First-principles data

Compound & Case & Functional & Remark & Result \\
\hline
Si dangling-bond defect of the Si_2O≡Si type near the interface of HfSiO$_4$ on Si(001) & 0.6 Å into the Si from interface 2, the lower (001) face of Si against HfSiO4, total charge 0, reaction: Si-F + H2O → Si-OH + HF & HISS & one path at one site in one model; not checked against measurements & energy barrier from the initial state to the transition state 2.10 eV; reverse reaction barrier 1.09 eV; energy of the final state relative to the initial state 1.01 eV \\
near-interface indium dangling bond (backed by two phosphorus atoms and one oxygen atom) in a stack of Al$_2$O$_3$ on indium-terminated InP(001) & 0.4 Å into the InP from interface 2, the lower cation-terminated (001) face of InP against Al2O3, total charge 0, reaction: In-H + H2O → In-OH + H2 & HSE06 & one path at one site in one model; an end point may not be fully relaxed; not checked against measurements & energy barrier from the initial state to the transition state 0.87 eV; reverse reaction barrier 1.18 eV; energy of the final state relative to the initial state -0.31 eV \\
(Si2Ga)≡N• dangling bond near the Si$_3$N$_4$/polar Al$_{0.25}$Ga$_{0.75}$N interfaces & 1.4 Å into the amorphous Si3N4 from interface 1, the metal face, (0001), of Al0.25Ga0.75N against Si3N4, total charge 0, reaction: N-H + H′2 → N-H′ + HH′ & RPBE & one path at one site in one model; more than one step, with one saddle converged; not checked against measurements & energy barrier from the initial state to the transition state 1.60 eV; reverse reaction barrier 1.60 eV \\
near-interface Si dangling bond with three C back-bonds at SiO$_2$/4H-SiC(1$\bar{1}$00) & 0.2 Å into the 4H-SiC from interface 1, total charge 0, reaction: Si• + H2O → Si-OH + H & r2SCAN & one path at one site in one model; not checked against measurements & energy barrier from the initial state to the transition state 1.07 eV \\
an As dangling bond (backed by one As, one Ga and one In) near the interface of Al2O3 on As-terminated In0.5Ga0.5As(001) & 1.3 Å into the In0.5Ga0.5As from interface 1, the upper As-terminated (001) face of In0.5Ga0.5As against Al2O3, total charge 0, reaction: As• + NH3 → As-NH2 + H & HISS & one path at one site in one model; the dangling bond's spin starts on another atom; the molecule starts bonded to another atom; the released atom ends up bonded, not free; an end point may not be fully relaxed; may include a change elsewhere in the stack; more than one step, with one saddle converged; not checked against measurements & energy barrier from the initial state to the transition state 3.22 eV \\
Si dangling-bond defect of the Si_2O≡Si type near the interface of SiO$_2$ on Si(001) & 1.2 Å into the Si from interface 1, total charge +1, reaction: Si-H + H in a bond of the channel → bare Si + H2 & HSE06 & one path at one site in one model; the reactants have a lower arrangement; this method missed its lab check & energy barrier from the initial state to the transition state 1.14 eV; energy of the final state relative to the initial state 0.38 eV \\
near-interface Si dangling bond with one Si–Si and two Si–O back bonds in a stack of SiO$_2$ on Si$_{0.75}$Ge$_{0.25}$(110) coherently strained to Si & 1.4 Å into the amorphous SiO2 from interface 1, total charge 0, reaction: Si-H + NH3 → Si-NH2 + H2 & r2SCAN & one path at one site in one model; an end point may not be fully relaxed; more than one step, with one saddle converged; not checked against measurements & energy barrier from the initial state to the transition state 0.86 eV; reverse reaction barrier 0.89 eV \\
O vacancy near the interface of SiO$_2$ on Si$_{0.5}$Ge$_{0.5}$(001) strained to Si & 5.7 Å into the amorphous SiO2 from interface 1, total charge +1, reaction: Si-H-Si → Si-Si + H on a nearby anion & HISS & one path at one site in one model; not checked against measurements & energy barrier from the initial state to the transition state 2.76 eV \\
near-interface Ge dangling bond backed by three Ge, HfO$_2$ on Ge(001) & 0.7 Å into the Ge from interface 2, the lower (001) face of Ge against HfO2, total charge 0, reaction: Ge• + HF → Ge-F + H & r2SCAN+rVV10 & one path at one site in one model; the released atom ends up bonded, not free; not checked against measurements & energy barrier from the initial state to the transition state 0.06 eV \\
near-interfacial V_O in model 2 of an amorphous HfO$_2$/SiO$_2$ bilayer, both layers amorphous & 5.4 Å into the amorphous HfO2 from interface 1, total charge 0, reaction: among the atoms of the O vacancy + H2, a step that breaks Hf-H, Hf-H, Hf-H and Hf-O and forms Hf-H, Hf-H, Hf-O, Hf-H and Hf-O & HSE06 & one path at one site in one model; a more direct path may be much lower; not checked against measurements & energy barrier from the initial state to the transition state 1.16 eV; reverse reaction barrier 1.13 eV \\
oxygen vacancy (V_O) in the vicinity of the HfO$_2$/Si(001) interface & 6.5 Å into the amorphous HfO2 from interface 1, the upper (001) face of Si against HfO2, total charge 0, reaction: the O vacancy + H2 → 2 H on its cations & HSE06 & one path at one site in one model; the start was held apart, and is no minimum; the H2 is bound to the site; a doubtful saddle; no saddle lies above both ends; not checked against measurements & energy barrier from the initial state to the transition state 0.00 eV \\
missing O atom near the interface of amorphous Hf$_{0.5}$Zr$_{0.5}$O$_2$ with amorphous SiO$_2$ & 0.8 Å into the amorphous SiO2 from interface 1, total charge +1, reaction: H in the O vacancy → the vacancy + H on a nearby anion & HSE06 & one path at one site in one model; not checked against measurements & energy barrier from the initial state to the transition state 1.10 eV; reverse reaction barrier 1.79 eV; energy of the final state relative to the initial state -0.69 eV \\
near-interface Ge dangling bond backed by three Ge, Al$_2$O$_3$ on Ge(001) & 0.6 Å into the Ge from interface 2, the lower (001) face of Ge against Al2O3, total charge +1, reaction: Ge-H → bare Ge + H in a nearby bond & HSE06 & one path at one site in one model; a carrier stays in the bands, so the reacting atoms have another charge; not checked against measurements & energy barrier from the initial state to the transition state 2.03 eV; reverse reaction barrier 0.73 eV; energy of the final state relative to the initial state 1.30 eV \\
O vacancy near the a-Al$_2$O$_3$/SnO(001) interface & 1.7 Å into the amorphous Al2O3 from interface 1, total charge +1, reaction: H in the O vacancy → the vacancy + H on a nearby anion & HSE06+D3(BJ) & one path at one site in one model; not checked against measurements & energy barrier from the initial state to the transition state 2.22 eV \\
As DB (backed by 2 Ga) near the Al₂O₃/GaAs(001) interface (As-terminated GaAs) & 0.7 Å into the GaAs from interface 1, the upper As-terminated (001) face of GaAs against Al2O3, total charge 0, reaction: among the atoms of As-H + H2O, a step that breaks As-H and O-H and forms As-As, Al-O and H-H & r2SCAN+rVV10 & one path at one site in one model; a more direct path may be much lower; not checked against measurements & energy barrier from the initial state to the transition state 0.33 eV; reverse reaction barrier 0.99 eV \\
Si dangling bond back-bonded to two N and one O near the Si$_4$O$_5$N$_2$/Si(001) interface & 1.9 Å into the amorphous Si4O5N2 from interface 1, total charge 0, reaction: Si-H + H2S → Si-SH + H2 & r2SCAN+rVV10 & one path at one site in one model; an end point may not be fully relaxed; not checked against measurements & energy barrier from the initial state to the transition state 2.19 eV \\